First-principles data

When In₃Pt₅ (Pbam, orthorhombic) is calculated with PBEsol, the formation energy is -0.4 eV per atom.